Calculated properties

| Compound | Symmetry | Theory | Result | lab value |
|---|---|---|---|---|
| Li3Ca4Ag | Im-3m | DFT-PBE | density 2.06 g/cm³; energy above competing phases 43 meV/atom; cohesive energy 1.94 eV/atom; states at Fermi level 0.92 per eV per atom | - |
| TlTaF6 | P4_2/mcm | DFT (r2SCAN) | volume 18.4 Å³ per atom | - |
| SrBe2(PO4)2 | R3 | DFT (r2SCAN) | density 2.95 g/cm³; energy above competing phases 54 meV/atom; cohesive energy 5.86 eV/atom | SrBe2(PO4)2 (strontiohurlbutite, P21/c): density 3.244 g/cm³ (calculated from X-ray cell, X-ray diffraction) |
| KV(BO3)2 | R-3 | r2SCAN+rVV10 | density 3.02 g/cm³; energy above competing phases 107 meV/atom; cohesive energy 6.04 eV/atom | - |